Calculated properties

1. cinnabar-phase cadmium(II) telluride: mBJ theoretical largest energy gap near the Fermi level 1.013 eV, theoretical electronic gap between occupied and empty levels 1.013 eV; vs experimental value: CdTe (phase not stated): band gap = 1.44 eV (298 K, one of two phases listed, phase not identified)
2. RuY3O7 (C222_1, orthorhombic), Zr substituting for Y (6-fold site), sublattice concentration 1/12: r²SCAN+D3(BJ)-ATM (remark: not the ground state) theoretical largest energy gap near the Fermi level 0.678 eV, theoretical electronic gap between occupied and empty levels 0.000 eV
3. Mo2WS5Te (P3m1, trigonal), neutral W-on-S antisite (site 1 of 5), supercell size: 63 atoms: GFN1-xTB (tight binding) (remark: doubtful: it relaxed to a cell whose proportions differ from the given one's by over 8%) theoretical largest energy gap near the Fermi level 0.380 eV, theoretical electronic gap between occupied and empty levels 0.134 eV
4. RhNaK2F6 (Fm-3m, cubic), Ir substituting for Rh, sublattice concentration 1/4: vdW-DF2 theoretical largest energy gap near the Fermi level 1.492 eV, theoretical electronic gap between occupied and empty levels 1.492 eV
5. Al2GaIn3P6 (Cm, monoclinic), neutral Al vacancy (site 1 of 2), supercell size: 36 atoms: hybrid DFT (HSE06) (remark: doubtful: a hybrid seldom loses a moment, so this one has probably kept a false state from its start) theoretical largest energy gap near the Fermi level 0.965 eV, theoretical electronic gap between occupied and empty levels 0.000 eV, net spin magnetization integrated over the cell 0.000 μB, max. atomic spin moment ms 0.000 μB
6. LuH2O2Cl (P21/m), neutral Lu vacancy, 24-atom cell: DD-PBE0 theoretical largest energy gap near the Fermi level 3.888 eV, theoretical electronic gap between occupied and empty levels 2.574 eV, net spin magnetization integrated over the cell 3 μB, max. atomic spin moment ms 1.020 μB
7. Cd5MgSTe5 (P3m1, trigonal), neutral Te vacancy (site 4 of 5), supercell size: 36 atoms: B1WC theoretical largest energy gap near the Fermi level 1.495 eV, theoretical electronic gap between occupied and empty levels 1.495 eV
8. AlGa3In2Sb6 (Pm, monoclinic), neutral Ga vacancy (site 2 of 3), supercell size: 24 atoms: hybrid DFT (HSE06) theoretical largest energy gap near the Fermi level 0.508 eV, theoretical electronic gap between occupied and empty levels 0.000 eV